Simulation summary

| Crystal | Space group | Theory | Vibrational Helmholtz energy A_vib at 50 K [meV/atom] | Vibrational Helmholtz energy A_vib at 100 K [meV/atom] | Vibrational Helmholtz energy A_vib at 200 K [meV/atom] | Vibrational Helmholtz energy A_vib at 298 K [meV/atom] | Vibrational Helmholtz energy A_vib at 600 K [meV/atom] | Vibrational Helmholtz energy A_vib at 1000 K [meV/atom] |
|---|---|---|---|---|---|---|---|---|
| Mg6SiO8 | Fm-3m | DFT-r2SCAN | 81 | 81 | 77 | 68 | 5 | -132 |
| CaMg5Sb4 | P-3m1 | r²SCAN+rVV10 | 29 | 24 | 3 | -29 | -171 | -418 |
| pyrite-type SnO₂ | Pa-3 | DFT-r2SCAN | 71 | 70 | 62 | 48 | -32 | -193 |
| Cu2CdSiTe2S2 | C2 | DFT-r2SCAN | 32 | 27 | 5 | -27 | -167 | -412 |
| Nb₃SiC | Cmcm | DFT-r2SCAN | 56 | 55 | 45 | 26 | -68 | -250 |
| Na₄La₃CeS₈ | R-3m | r²SCAN+rVV10 | 30 | 27 | 8 | -21 | -155 | -392 |
| matlockite-type BaClF | - | DFT-r2SCAN | 28 | 24 | 3 | -29 | -169 | -416 |
| Li₂PdP₂O₇ | Imma | DFT-r2SCAN | 92 | 91 | 84 | 71 | 0.0 | -145 |
| La₄Ce₃YN₈ | R-3m | DFT-r2SCAN | 38 | 36 | 21 | -4 | -123 | -338 |
| K₃Tl₅Br₈ | R-3m | r²SCAN+rVV10 | 10 | -2 | -42 | -94 | -298 | -628 |
| Y3AlO6 | Cmc21 | DFT-r2SCAN | 68 | 67 | 59 | 44 | -38 | -202 |
| CaAgF₃ | Pnma | DFT-r2SCAN | 36 | 32 | 13 | -17 | -148 | -381 |
| Ba2Sb | I4/mmm | r²SCAN+rVV10 | 10 | 0.0 | -38 | -88 | -287 | -611 |
| CoTiF₆ | R-3 | r²SCAN+U | 55 | 53 | 41 | 21 | -78 | -267 |
| Mn₂FeGe₅ | P-4n2 | DFT-r2SCAN | 33 | 30 | 13 | -15 | -142 | -371 |
| BaC₂S₂O₆F₆ | C2/c | r²SCAN+rVV10 | 94 | 90 | 78 | 59 | -30 | -198 |
| CuMg(SeO₄)₂ | P2₁/c | DFT-r2SCAN | 76 | 74 | 65 | 49 | -34 | -198 |
| Ti₃O₃N₂ | Cmc2₁ | DFT-r2SCAN | 76 | 75 | 68 | 56 | -18 | -171 |
| α-Ti₂Se | - | DFT-r2SCAN | 39 | 38 | 24 | 1 | -111 | -319 |
| Sr4SbPO | I4mm | r²SCAN+rVV10 | 27 | 22 | -2 | -36 | -184 | -441 |
| K2Li3FeO4 | P21/c | r²SCAN+U | 62 | 60 | 51 | 33 | -57 | -232 |
| HfBe₅ | P6/mmm | DFT-r2SCAN | 84 | 83 | 78 | 66 | 0.0 | -141 |
| MgCo3MnO8 | C2 | r²SCAN+U | 83 | 82 | 77 | 67 | 3 | -136 |
| Ta₂Te | P4/nmm | r²SCAN+rVV10 | 23 | 17 | -7 | -43 | -196 | -460 |